crystal & symmetry & functional & hyperbolic bandwidth [eV] & metric chroma (C*) & CIE 1976 lightness (L*) & CIE a* & CIELAB b* & smallest principal plasma frequency ħω_p [eV] \\
\hline
monoclinic Pd$_{5}$Pt$_{2}$ & C2/m, No. 12 & r2SCAN+rVV10 & 0.00 & 4 & 89 & 1 & 4 & 5.79 \\
YWC2 & Pnma & r²SCAN & 0.00 & 3 & 74.1 & 1 & 3 & 2.40 \\